Computed values

According to HSE06, Cd on the Li site in K2LiAlP2 (Ibam) (1-in-4 replacement) has a calculated widest gap near the Fermi level of 1.941 eV and a calculated gap between filled and empty levels of 0.000 eV.
At the HSE06 level, neutral Sb on the In site (next to 3 P and 1 Sb) in In5AlP4Sb2 (Pmm2) (supercell size: 24 atoms) shows a calculated widest gap near the Fermi level of 0.335 eV, a calculated gap between filled and empty levels of 0.335 eV, a net spin moment of the cell of 0.000 μB and a largest spin moment on one atom of 0.000 μB.
According to CAM-B3LYP, Lu on the La site in La2Sn2O7 (lanthanum stannate) (Fd-3m) (1-in-8 replacement) has a calculated widest gap near the Fermi level of 7.507 eV and a calculated gap between filled and empty levels of 7.507 eV. In the lab, undoped La2Sn2O7 (pyrochlore, Fd-3m) shows a band gap of 4.3 eV.
According to HISS, neutral Sc on the Y site (site 2 of 2) in Y3Sc2AlN6 (C2/m) (supercell size: 36 atoms) has a calculated widest gap near the Fermi level of 1.804 eV and a calculated gap between filled and empty levels of 1.804 eV.
At the HSE06+D3(BJ) level, Ga5Al3Se5S3 (P3m1) shows a calculated widest gap near the Fermi level of 1.739 eV and a calculated gap between filled and empty levels of 1.739 eV.
According to PBEsol+D3(BJ), neutral interstitial K in KHg2AlS4 (I222) (supercell size: 32 atoms) has a calculated widest gap near the Fermi level of 1.183 eV and a calculated gap between filled and empty levels of 0.000 eV.
According to r²SCAN+rVV10, S substituting for O (site 3 of 4) in Na2H2Ni3P2O10 (P-1) (1 in 20) has a calculated widest gap near the Fermi level of 2.225 eV and a calculated gap between filled and empty levels of 2.225 eV.
According to HSE06, TiMnO4 (P2/c) (remark: not the ground state) has a calculated widest gap near the Fermi level of 2.514 eV, a calculated gap between filled and empty levels of 2.514 eV and a largest spin moment on one atom of 2.734 μB.
At the HLE17 level, B on the C site in BaCF (C2/m) (1-in-8 replacement) shows a calculated widest gap near the Fermi level of 2.043 eV and a calculated gap between filled and empty levels of 2.043 eV.
According to SCAN, In on the Cd site (site 1 of 5) in Cd5HgS3Se3 (Cm) (1-in-15 replacement) has a calculated widest gap near the Fermi level of 0.772 eV and a calculated gap between filled and empty levels of 0.000 eV.
At the LDA level, Ga on the In site in cubic spinel cadmium indium oxide (1-in-16 replacement) shows a calculated widest gap near the Fermi level of 0.922 eV and a calculated gap between filled and empty levels of 0.922 eV.
At the optB86b-vdW level, As on the S site (site 1 of 6) in Hf2S3Se (P3m1) (with 4.17% arsenic) (remark: doubtful: the moment doesn't fit the electron count, so bands are partly filled on this k-mesh) shows a calculated widest gap near the Fermi level of 0.339 eV and a calculated gap between filled and empty levels of 0.000 eV.